- Y3Ni2Si2 (space group Immm, No. 71), (100) facet, 8.0 Å thin film: PBEsol density of states within about 0.2 eV of the Fermi level 0.944 states/eV per atom